First-principles data

DFT (r2SCAN) predicts that Sr3MgRu2O9 (space group P-3m1) has an electron effective mass mn* (density of states) of 6.1 m₀, an electron effective density of states (Nc) at 300 K of 3.8e+20 cm⁻³, an energy difference from the first conduction band to the next with the same spin of 0.17 eV, a hole effective mass of 3.0 m₀, a hole density-of-states effective mass of 11 m₀ and an effective density of states in the valence band at 300 K of 9.2e+20 cm⁻³. DFT (r2SCAN) gives Cs2(AsF6)Cl (space group R-3m) an electron effective mass mn* (density of states) of 1.1 m₀, an electron effective density of states (Nc) at 300 K of 2.8e+19 cm⁻³, an energy offset of the second conduction band from the first of 0.06 eV, a hole effective mass of 42 m₀, a hole density-of-states effective mass of 29 m₀ and an effective density of states in the valence band at 300 K of 3.9e+21 cm⁻³. r2SCAN+U predicts that Ba4CoTa10O30 (space group Imm2) has an electron effective mass mn* (density of states) of 1.7 m₀, an electron effective density of states (Nc) at 300 K of 5.6e+19 cm⁻³, an energy difference from the first conduction band to the next with the same spin of 0.28 eV, an energy of the opposite-spin conduction band minimum above the CBM of 0.00 eV, a hole effective mass of 2.5 m₀ and a hole density-of-states effective mass of 1.7 m₀. DFT (r2SCAN) gives Li5CoN2Br (space group P4/mmm) an electron effective mass mn* (density of states) of 1.9 m₀, an electron effective density of states (Nc) at 300 K of 6.5e+19 cm⁻³, an energy difference from the first conduction band to the next with the same spin of 1.11 eV, a hole effective mass of 3.1 m₀, a hole density-of-states effective mass of 5.4 m₀ and an effective density of states in the valence band at 300 K of 3.1e+20 cm⁻³. r2SCAN+rVV10 gives Rb3Ba2NpTe6 (space group C2/m) an electron effective mass mn* (density of states) of 2.5 m₀, an electron effective density of states (Nc) at 300 K of 1e+20 cm⁻³, an energy difference from the first conduction band to the next with the same spin of 0.03 eV, a hole effective mass of 3.7 m₀, a hole density-of-states effective mass of 4.7 m₀ and an effective density of states in the valence band at 300 K of 2.5e+20 cm⁻³. r2SCAN+rVV10 predicts that C14H15N3 (space group Cc) has an electron effective mass mn* (density of states) of 8.1 m₀, an electron effective density of states (Nc) at 300 K of 5.8e+20 cm⁻³, an energy offset of the second conduction band from the first of 0.00 eV, a hole effective mass of 16 m₀, a hole density-of-states effective mass of 9.6 m₀ and an effective density of states in the valence band at 300 K of 7.5e+20 cm⁻³. r2SCAN+U+rVV10 predicts that KMgCo2Cl8 (space group P-1) has an electron effective mass mn* (density of states) of 9.1 m₀, an electron effective density of states (Nc) at 300 K of 6.9e+20 cm⁻³, an energy difference from the first conduction band to the next with the same spin of 2.62 eV, a hole effective mass of 6.1 m₀, a hole density-of-states effective mass of 4.7 m₀ and an effective density of states in the valence band at 300 K of 2.5e+20 cm⁻³. r2SCAN+rVV10 predicts that RbKThBr6 (space group P-31c) has an electron effective mass mn* (density of states) of 31 m₀, an electron effective density of states (Nc) at 300 K of 4.3e+21 cm⁻³, an energy offset of the second conduction band from the first of 0.00 eV, a hole effective mass of 6.4 m₀, a hole density-of-states effective mass of 10 m₀ and an effective density of states in the valence band at 300 K of 8.4e+20 cm⁻³. DFT (r2SCAN) predicts that K3PdRh3O8 (space group R-3m) has an electron effective mass mn* (density of states) of 4.7 m₀, an electron effective density of states (Nc) at 300 K of 2.6e+20 cm⁻³, an energy offset of the second conduction band from the first of 0.10 eV, a hole effective mass of 11 m₀, a hole density-of-states effective mass of 19 m₀ and an effective density of states in the valence band at 300 K of 2.1e+21 cm⁻³. DFT (r2SCAN) predicts that Li4BeF6 (space group Cc) has an electron effective mass mn* (density of states) of 0.78 m₀, an electron effective density of states (Nc) at 300 K of 1.7e+19 cm⁻³, an energy offset of the second conduction band from the first of 1.43 eV, a hole effective mass of 12 m₀, a hole density-of-states effective mass of 15 m₀ and an effective density of states in the valence band at 300 K of 1.4e+21 cm⁻³. DFT (r2SCAN) gives BaMg2H6 (space group P4/mmm) an electron effective mass mn* (density of states) of 0.40 m₀, an electron effective density of states (Nc) at 300 K of 6.5e+18 cm⁻³, an energy offset of the second conduction band from the first of 1.02 eV, a hole effective mass of 0.72 m₀, a hole density-of-states effective mass of 1.3 m₀ and an effective density of states in the valence band at 300 K of 3.7e+19 cm⁻³. r2SCAN+U+rVV10 gives HgMoCl6 (space group P-1) an electron effective mass mn* (density of states) of 14 m₀, an electron effective density of states (Nc) at 300 K of 1.3e+21 cm⁻³, an energy difference from the first conduction band to the next with the same spin of 1.07 eV, a hole effective mass of 7.1 m₀, a hole density-of-states effective mass of 7.9 m₀ and an effective density of states in the valence band at 300 K of 5.5e+20 cm⁻³. DFT (r2SCAN) predicts that LiAgS (space group Cmme) has an electron effective mass mn* (density of states) of 0.60 m₀, an electron effective density of states (Nc) at 300 K of 1.2e+19 cm⁻³, an energy offset of the second conduction band from the first of 0.36 eV, a hole effective mass of 0.54 m₀, a hole density-of-states effective mass of 0.55 m₀ and an effective density of states in the valence band at 300 K of 1e+19 cm⁻³. r2SCAN+U gives CaNiO3 (space group P63mc) an electron effective mass mn* (density of states) of 9.0 m₀, an electron effective density of states (Nc) at 300 K of 6.8e+20 cm⁻³, an energy offset of the second conduction band from the first of 0.00 eV, a hole effective mass of 1.7 m₀, a hole density-of-states effective mass of 1.7 m₀ and an effective density of states in the valence band at 300 K of 5.8e+19 cm⁻³. r2SCAN+rVV10 predicts that RbPdPS4 (space group I4/mcm) has an electron effective mass mn* (density of states) of 1.5 m₀, an electron effective density of states (Nc) at 300 K of 4.4e+19 cm⁻³, an energy offset of the second conduction band from the first of 0.45 eV, a hole effective mass of 2.5 m₀, a hole density-of-states effective mass of 2.9 m₀ and an effective density of states in the valence band at 300 K of 1.2e+20 cm⁻³. DFT (r2SCAN) predicts that Ca2ZrSnO6 (space group R3) has an electron effective mass mn* (density of states) of 1.6 m₀, an electron effective density of states (Nc) at 300 K of 5.3e+19 cm⁻³, an energy offset of the second conduction band from the first of 1.02 eV, a hole effective mass of 5.9 m₀, a hole density-of-states effective mass of 17 m₀ and an effective density of states in the valence band at 300 K of 1.7e+21 cm⁻³. r2SCAN+rVV10 predicts that Ag3ZrBr7 (space group Cm) has an electron effective mass mn* (density of states) of 2.4 m₀, an electron effective density of states (Nc) at 300 K of 9.2e+19 cm⁻³, an energy offset of the second conduction band from the first of 0.10 eV, a hole effective mass of 1.6 m₀, a hole density-of-states effective mass of 1.7 m₀ and an effective density of states in the valence band at 300 K of 5.6e+19 cm⁻³. DFT (r2SCAN) predicts that LiCu2F5 (space group Cmcm) has an electron effective mass mn* (density of states) of 7.4 m₀, an electron effective density of states (Nc) at 300 K of 5e+20 cm⁻³, an energy difference from the first conduction band to the next with the same spin of 0.00 eV, a hole density-of-states effective mass of 29 m₀, an effective density of states in the valence band at 300 K of 3.9e+21 cm⁻³ and an energy offset ΔE to the next same-spin valence band of 0.00 eV. r2SCAN+rVV10 predicts that C15H10BrFO (space group P-1) has an electron effective mass mn* (density of states) of 5.9 m₀, an electron effective density of states (Nc) at 300 K of 3.6e+20 cm⁻³, an energy offset of the second conduction band from the first of 0.49 eV, a hole effective mass of 12 m₀, a hole density-of-states effective mass of 7.7 m₀ and an effective density of states in the valence band at 300 K of 5.3e+20 cm⁻³. r2SCAN+rVV10 gives NbCl5 (space group P21/c) an electron effective mass mn* (density of states) of 18 m₀, an electron effective density of states (Nc) at 300 K of 1.9e+21 cm⁻³, an energy offset of the second conduction band from the first of 0.00 eV, a hole effective mass of 6.5 m₀, a hole density-of-states effective mass of 10 m₀ and an effective density of states in the valence band at 300 K of 8.1e+20 cm⁻³. DFT (r2SCAN) gives AgIrF6 (space group I-4m2) an electron effective mass mn* (density of states) of 16 m₀, an electron effective density of states (Nc) at 300 K of 1.7e+21 cm⁻³, an energy difference from the first conduction band to the next with the same spin of 0.00 eV, a hole effective mass of 4.9 m₀, a hole density-of-states effective mass of 5.7 m₀ and an effective density of states in the valence band at 300 K of 3.4e+20 cm⁻³. r2SCAN+rVV10 predicts that Cs2RbRhCl6 (space group Fm-3m) has an electron effective mass mn* (density of states) of 2.6 m₀, an electron effective density of states (Nc) at 300 K of 1e+20 cm⁻³, an energy offset of the second conduction band from the first of 0.16 eV, a hole effective mass of 6.7 m₀, a hole density-of-states effective mass of 18 m₀ and an effective density of states in the valence band at 300 K of 2e+21 cm⁻³. r2SCAN+U predicts that RbNiSbF6 (space group P3) has an electron effective mass mn* (density of states) of 7.4 m₀, an electron effective density of states (Nc) at 300 K of 5e+20 cm⁻³, an energy difference from the first conduction band to the next with the same spin of 0.10 eV, an energy of the opposite-spin conduction band minimum above the CBM of 0.63 eV, a hole effective mass of 6.1 m₀ and a hole density-of-states effective mass of 8.2 m₀. DFT (r2SCAN) predicts that CrCmOS2 (space group C2/m) has an electron effective mass mn* (density of states) of 4.8 m₀, an electron effective density of states (Nc) at 300 K of 2.6e+20 cm⁻³, an energy difference from the first conduction band to the next with the same spin of 0.77 eV, a hole effective mass of 0.51 m₀, a hole density-of-states effective mass of 0.94 m₀ and an effective density of states in the valence band at 300 K of 2.3e+19 cm⁻³. DFT (r2SCAN) predicts that La3ONS2 (space group C2/m) has an electron effective mass mn* (density of states) of 1.4 m₀, an electron effective density of states (Nc) at 300 K of 4e+19 cm⁻³, an energy offset of the second conduction band from the first of 0.35 eV, a hole effective mass of 4.1 m₀, a hole density-of-states effective mass of 4.8 m₀ and an effective density of states in the valence band at 300 K of 2.7e+20 cm⁻³. r2SCAN+rVV10 gives LaAgTe2 (space group P21/c) an electron effective mass mn* (density of states) of 2.5 m₀, an electron effective density of states (Nc) at 300 K of 1e+20 cm⁻³, an energy offset of the second conduction band from the first of 0.00 eV, a hole effective mass of 0.72 m₀, a hole density-of-states effective mass of 1.3 m₀ and an effective density of states in the valence band at 300 K of 3.9e+19 cm⁻³. r2SCAN+rVV10 gives ErY3S6 (space group R-3) an electron effective mass mn* (density of states) of 4.6 m₀, an electron effective density of states (Nc) at 300 K of 2.5e+20 cm⁻³, an energy offset of the second conduction band from the first of 0.00 eV, a hole effective mass of 1.2 m₀, a hole density-of-states effective mass of 1.9 m₀ and an effective density of states in the valence band at 300 K of 6.4e+19 cm⁻³. r2SCAN+rVV10 gives C7H16AgN3O4 (space group P-1) an electron effective mass mn* (density of states) of 18 m₀, an electron effective density of states (Nc) at 300 K of 1.9e+21 cm⁻³, an energy offset of the second conduction band from the first of 0.07 eV, a hole effective mass of 19 m₀, a hole density-of-states effective mass of 16 m₀ and an effective density of states in the valence band at 300 K of 1.6e+21 cm⁻³. r2SCAN+rVV10 gives HgThCl6 (space group R-3) an electron effective mass mn* (density of states) of 3.1 m₀, an electron effective density of states (Nc) at 300 K of 1.4e+20 cm⁻³, an energy offset of the second conduction band from the first of 1.53 eV, a hole effective mass of 4.7 m₀, a hole density-of-states effective mass of 12 m₀ and an effective density of states in the valence band at 300 K of 1e+21 cm⁻³. DFT (r2SCAN) gives K2Bi2O5 (space group P1) an electron effective mass mn* (density of states) of 2.1 m₀, an electron effective density of states (Nc) at 300 K of 7.5e+19 cm⁻³, an energy offset of the second conduction band from the first of 1.94 eV, a hole effective mass of 8.8 m₀, a hole density-of-states effective mass of 11 m₀ and an effective density of states in the valence band at 300 K of 9.5e+20 cm⁻³. DFT (r2SCAN) gives ZnGa2Se2S2 (space group C2) an electron effective mass mn* (density of states) of 0.21 m₀, an electron effective density of states (Nc) at 300 K of 2.5e+18 cm⁻³, an energy offset of the second conduction band from the first of 0.91 eV, a hole effective mass of 0.67 m₀, a hole density-of-states effective mass of 1.3 m₀ and an effective density of states in the valence band at 300 K of 3.8e+19 cm⁻³. DFT (r2SCAN) gives SrNdAl3O7 (space group Cmm2) an electron effective mass mn* (density of states) of 0.49 m₀, an electron effective density of states (Nc) at 300 K of 8.5e+18 cm⁻³, an energy offset of the second conduction band from the first of 0.70 eV, a hole effective mass of 5.5 m₀, a hole density-of-states effective mass of 6.4 m₀ and an effective density of states in the valence band at 300 K of 4e+20 cm⁻³.